Simulation summary

Crystal & Space group & Theory & Average electron effective mass [m_e] \\
\hline
AlS & P6$_3$/mmc, no. 194 & r2SCAN+D3(BJ) & 0.53 \\